First-principles data

| Formula | Symmetry | Case | Theory | Result |
|---|---|---|---|---|
| monoclinic BeInCl₃ | C2/m, no. 12 | - | r2SCAN+rVV10 shifted to the HSE06 gap | onset of direct absorption at 1 per μm 4.29 eV; calculated onset above band gap 0.41 eV; onset of direct absorption at 10 per μm 4.65 eV; direct absorption at 589 nm 0.00 per μm; efficiency of an ideal solar cell 0.5 μm thick by direct absorption 0.0 % |
| monoclinic Co₃Sn(PO₄)₄ | Pm, no. 6 | - | r2SCAN+U | calculated least direct gap 0.76 eV; calculated band gap with spin-orbit coupling 0.70 eV |
| monoclinic KBaAu₂H₆ | C2/c, no. 15 | - | r2SCAN | plasma frequency 2.31 eV; rms Fermi velocity 3.52 ×10⁵ m/s; resistivity times mean free path 34.8 ×10⁻¹⁶ Ω m²; lowest plasma frequency 1.34 eV; highest plasma frequency 3.09 eV; resistivity times mean free path along best axis 21.2 ×10⁻¹⁶ Ω m² |
| tetragonal Mg₂Cu₂AgZn₅ | P4/mbm, no. 127 | - | r2SCAN | mean Bader charge (Mg) 1.58 e; mean Bader charge (Cu) -0.85 e; mean Bader charge (Ag) -0.41 e; mean Bader charge (Zn) -0.21 e |
| orthorhombic Ba₂SnS₄ | Pna2₁, no. 33 | 119Sn Mössbauer spectrum | r2SCAN+rVV10 | mean isomer shift against CaSnO3 or SnO2 1.23 mm/s |
| KCuAsO4 | I-4 | - | r2SCAN+U | Curie temperature 7.3 K; mean field temperature 9.5 K; Curie Weiss temperature 9.5 K; magnon bandwidth 9.9 meV; spin wave stiffness 23 meV Å²; exchange stiffness 0.08 pJ/m |
| orthorhombic CsK₂BSe₃ | Pmmn, no. 59 | - | HSE06 | calculated least direct gap 3.34 eV; calculated band gap with spin-orbit coupling 2.99 eV |
| orthorhombic V₆ZnGa | Amm2, no. 38 | - | r2SCAN | resistivity times mean free path along worst axis 20.7 ×10⁻¹⁶ Ω m² |
| tetragonal Sr₂Mg₃InSn₄ | P4̄m2, no. 115 | - | r2SCAN | plasma frequency 4.30 eV; rms Fermi velocity 10.3 ×10⁵ m/s; resistivity times mean free path 31.6 ×10⁻¹⁶ Ω m²; lowest plasma frequency 0.51 eV; highest plasma frequency 5.25 eV; resistivity times mean free path along best axis 21.3 ×10⁻¹⁶ Ω m² |
| orthorhombic Ta₅Ru₆Ga | Immm, no. 71 | - | r2SCAN | resistivity times mean free path along worst axis 28.9 ×10⁻¹⁶ Ω m² |
| tetragonal HgFeBr₄ | P4̄2c, no. 112 | - | r2SCAN+U+rVV10 | energy above hull 67 meV/atom; density 5.06 g/cm³; formation energy with spin-orbit coupling -0.622 eV/atom |
| Ag5ZnGa4 | C2/m | - | r2SCAN | calculated band gap 0.00 eV |